When Fm-3m SrTe(100) on I222 Ag2BaSnSe4(001) is calculated with r²SCAN+rVV10, the separation work is 0.346 J/m2, the closest atomic contact across the interface is 2.87 Å and the interfacial dipole is -0.556 eV.
When Ga0.75Al0.25Sb/GaSb0.875As0.125 on GaSb(001) is calculated with HSE06 with spin–orbit coupling, the conduction band offset E_c(GaSb0.875As0.125) − E_c(Ga0.75Al0.25Sb) is -0.341 eV, the valence band offset E_v(Ga0.75Al0.25Sb) − E_v(GaSb0.875As0.125) is -0.101 eV, the theoretical band gap E_g of Ga0.75Al0.25Sb is 0.880 eV and the theoretical band gap E_g of GaSb0.875As0.125 is 0.438 eV.